formula & symmetry & system & theory & remark & electron work function [eV] \\
\hline
W$_2$CoPt & I4/mmm & (100) surface, 7.5 Å slab & DFT (PBEsol) & - & 4.73 \\
NiHfAs$_2$ & Pnma & (001) surface, 19.4 Å slab & optB88-vdW & - & 4.80 \\
PdAg$_3$ & P6$_3$/mmc & (10$\bar{1}$0) surface, 9.8 Å slab & hybrid DFT (HSE06) & - & 4.40 \\
RhAuIn$_4$ & P4/mmm & (101) surface, 7.4 Å slab & DFT (r2SCAN) & - & 4.13 \\
Ru3PtGeSi3 & - & (110) film, about 11 Å thick, with Pb for the outermost Si & DFT (PBEsol) & - & 3.95 \\
TaSi & P2$_1$3 & (001) surface, 7.5 Å slab & DFT (r2SCAN) & doubtful & 4.05 \\
Ta$_5$Sn & - & (010) surface slab, ≈14-Å-thick layer, film plane {110} in the underlying cubic frame, outermost Ta exchanged for Nb & hybrid DFT (HSE06) & - & 4.84 \\
Ag$_3$Al$_5$ & Cm & (010) surface, 4.4 Å slab & DFT (r2SCAN) & - & 4.38 \\
Hf$_2$Zr$_2$C$_3$ & P$\bar{1}$ & (001) surface, 5.6 Å slab & hybrid DFT (HSE06) & - & 2.98 \\
Cu2Si & P-62m & (10-10) surface, 9.9 Å film & DFT-LDA & - & 5.03 \\
Zr$_4$PdAu & P4/mmm & (110) surface, 4.7 Å slab & hybrid DFT (HSE06) & - & 3.89 \\
PtPd$_8$ & I4/mmm & (001) surface, 3.9 Å slab & DFT (PBEsol) & - & 5.31 \\
TaMo & C2/m & (100) surface, 7.9 Å slab & DFT-LDA & - & 3.72 \\
Au$_6$Ag$_2$Ge & Cmmm & (110) surface, 13.8 Å slab & DFT (r2SCAN) & - & 4.90 \\
HgAs$_2$ & P$\bar{3}$m1 & (11$\bar{2}$0) surface, 5.5 Å slab & vdW-DF3-opt2 & - & 4.47 \\
Cr$_2$Rh$_5$ & - & (001) surface slab, film thickness ca. 10 Å, Miller–Bravais indices {11-23} in the underlying hexagonal lattice & DFT (r2SCAN) & doubtful & 4.33 \\